Calculated properties

## Co2GaGe in Fm-3m
PBEsol results
density of states within about 0.4 eV of the Fermi energy: 0.537 states/eV per atom
spin polarization near the Fermi level: 11.03 %
largest single-site spin moment (m_max): 0.620 μ_B

## Mg2Cd2CoCu3 in P4mm, No. 99, 1 + 1 superlattice
HSE06 results
density of states within about 0.4 eV of the Fermi energy: 0.256 states/eV per atom
spin polarization near the Fermi level: -6.08 %
largest single-site spin moment (m_max): 1.910 μ_B